Calculated properties

Compound, Method, C–C distance at the transition state (breaking bond) [Å], "Magnitude of the imaginary vibrational wavenumber at the saddle point, slab kept rigid [cm⁻¹]", net charge on the adsorbate at the saddle point (Bader partitioning) [e], Zero-point vibrational energy correction to the forward reaction barrier [eV]
the reaction CHCO* → CH* + CO* on Ir(100), rev-vdW-DF2, 1.86, 697, -0.47, -0.08